DFT results

Calculations on Ga2Sc4N3P3 in P3m1, trigonal with GAM yield a cell volume per atom of 18.5 Å3/atom.